Calculated properties

BeCd₄SSe₄ in R3m
functional: DFT-PBEsol
mean atomic volume: 25 Å^3/atom

Cs₂CaCd₂Te₄ in C2/m, neutral cadmium interstitial, 36-atom supercell
functional: hybrid DFT (HSE06)
calculated widest DOS gap near the Fermi level EF: 1.543 eV
calculated gap between the highest occupied and lowest unoccupied levels: 1.543 eV

BaZnO2 in Pna21, (010) surface, 11.0 Å film
functional: hybrid DFT (HSE06)
calculated minimum vertical band gap: 3.531 eV

YbAl2Ge2, (0001) film, about 14 Å thick, with Cd for the outermost Al
functional: rMS-RPBEl
remark: doubtful
density of states within about 0.2 eV of the Fermi energy: 0.484 states/eV per atom